We ran DFT-PBE on tetragonal Ti<sub>2</sub>TaBa<sub>3</sub>O<sub>9</sub> (P4/mmm, #123) and found that its density of states within about 0.4 eV of the Fermi energy is 0.195 states/eV per atom.
We ran DFT-PBEsol on monoclinic PtFeSi<sub>2</sub> (P2<sub>1</sub>, #4) and found that its cell parameter a is 4.570 Å, its unit-cell edge length b is 4.634 Å, its length of lattice vector c is 4.655 Å, its crystal density is 10.35 g cm⁻³, its average nearest-neighbour interatomic distance is 2.400 Å and its β (conventional cell) is 91.78 degrees.
When the (010) surface of BaGa2As2 (P21/c) (4.9 Å film) is calculated with DFT-PBEsol, the specific surface energy is 0.7 J/m^2.
We ran PW91 on hexagonal BaNaP(10-10) (P-62m, #189) (20.4 Å slab) and found that its EA is 0.9 eV.
We ran DFT-PBE on tetragonal PtS(101) (9.0 Å slab) and found that its EA is 5.1 eV.
When Al2PAs (Pmn21) is calculated with DFT-r2SCAN, the cell parameter a is 3.932 Å, the unit-cell edge length b is 6.812 Å, the length of lattice vector c is 6.462 Å, the crystal density is 3.067 g cm⁻³, the average nearest-neighbour interatomic distance is 2.391 Å and the shortest interatomic distance d<sub>min</sub> is 2.370 Å.
We ran DFT-HSE06 on rhombohedral InAlO<sub>3</sub> (R3c, #161) and found that its calculated band gap is 4.3 eV.
We ran GFN1-xTB (tight binding) on monoclinic SnSi<sub>5</sub>C<sub>6</sub> (Cm, #8) and found that its calculated max. energy gap near E<sub>F</sub> is 1.823 eV and its calculated occupied-unoccupied gap is 1.823 eV.
When an atomically thin sheet of rhombohedral TiPbBr<sub>6</sub> (R3, #146) (layer number N = 1) is calculated with DFT (LDA), the cleavage energy E<sub>cl</sub> is 0.2 J/m^2.
When Pb2TeS (P4/mmm) is calculated with DFT-PBEsol, the crystal density is 8.020 g cm⁻³, the average nearest-neighbour interatomic distance is 3.095 Å, the mean bond length at the S site for 6-fold coordination is 3.097 Å and the mean bond length at the Te site for 6-fold coordination is 3.097 Å.
We ran DFT-PBEsol on Ba3Sr (Fm-3m) and found that its formation enthalpy is 0.0 eV atom⁻¹.
When zinc-blende GaSb(110) (F-43m, #216) (13.0 Å slab) is calculated with DFT (LDA) (remark: doubtful: it includes the strain energy of another functional's geometry), the specific surface energy is 0.7 J/m^2.
We ran WC on monoclinic NiCoHfSi<sub>2</sub> (C2/m, #12) and found that its density of states within about 0.2 eV of the Fermi energy is 0.671 states/eV per atom.
When a Mg dopant on an Ag site (Mg<sub>Ag</sub>) in rock-salt AgBr (substituted fraction x = 1/16) is calculated with PBE+D3(BJ) (remark: doubtful: it includes the strain energy of another functional's geometry), the substitution energy is -1.4 eV.
We ran DFT-PBEsol on As substituting for P in ZrRuP (Pnma) (1 in 8) and found that its cell parameter a is 6.416 Å, its unit-cell edge length b is 3.870 Å, its length of lattice vector c is 7.308 Å, its mean distance between the dopant and its 9 nearest neighbours is 2.648 Å and its per-atom volume change ΔV/V<sub>0</sub> is 1.036 %.
When an atomically thin sheet of skippenite (Bi<sub>2</sub>Se<sub>2</sub>Te) (2 layers thick) is calculated with DFT-r2SCAN, the EA is 4.7 eV.